We ran r2SCAN on LaCu2Al4Si (space group P4/nmm) and found that its volume is 17 Å³ per atom.